DFT results

HSE06 hybrid DFT gives MnAg<sub>8</sub>Cu<sub>2</sub> (C2/m, monoclinic) a calculated band gap of 0.0 eV.
GW (G₀W₀@r²SCAN) predicts that Ga3Al2P4Sb (C2) has a calculated band gap of 1.6 eV.
DFT (PBEsol) gives Zr<sub>2</sub>CuAg<sub>3</sub>Si<sub>4</sub> (C222, orthorhombic) (remark: doubtful: it relaxed to a cell whose proportions differ from the given one's by over 8%) a calculated band gap of 0.0 eV.
r2SCAN meta-GGA gives Na<sub>4</sub>H<sub>8</sub>InBO<sub>8</sub>Cl<sub>2</sub> (P-4m2, tetragonal) a calculated band gap of 4.3 eV.
HSE06 hybrid DFT predicts that SrRh2As2 (P21/c) has a calculated band gap of 0.0 eV.
HISS gives a (110)-oriented film of Ir<sub>2</sub>ZnAl (thickness ~13 Å, Cu replacing the outermost Ir atoms) a calculated band gap of 0.0 eV.
DFT (PBEsol) gives the (101) surface of IrAuSn4 (P4/mmm) (15.0 Å film) a calculated band gap of 0.0 eV.
HSE06+D3 predicts that a 2D slab of Sb<sub>6</sub>SSe<sub>3</sub>Te<sub>5</sub> (Cm, monoclinic) (1-layer) has a calculated band gap of 1.1 eV.
r²SCAN+D3(BJ)-ATM gives the (1 1 0) La<sub>3</sub>GaO surface (C2/m, monoclinic) (d<sub>slab</sub> = 12.4 Å) a calculated band gap of 0.0 eV.
rev-vdW-DF2 gives a 2D slab of Sb<sub>2</sub>S<sub>2</sub>Te (R-3m, rhombohedral) (3L) a calculated band gap of 0.8 eV.
rVV10 gives IrCo (I4<sub>1</sub>/amd, tetragonal) a calculated band gap of 0.0 eV.
HSE06+D3(BJ) predicts that Hf1 S2 Se2 Ta1 (Cm) has a calculated band gap of 0.0 eV.
r²SCAN+SOC gives InAu2Sb (R-3m) a calculated band gap of 0.0 eV.
r²SCAN+SOC gives the (0 0 1) TaNb<sub>2</sub>Mo<sub>3</sub> surface (Pmma, orthorhombic) (d<sub>slab</sub> = 9.6 Å) a calculated band gap of 0.0 eV.
r²SCAN+D4 gives the (0 1 0) InGa<sub>3</sub>N<sub>3</sub>As surface (Cm, monoclinic) (d<sub>slab</sub> = 3.5 Å) a calculated band gap of 2.3 eV.
HSE06 hybrid DFT gives Ca3In4O9 (R32) a calculated band gap of 3.2 eV.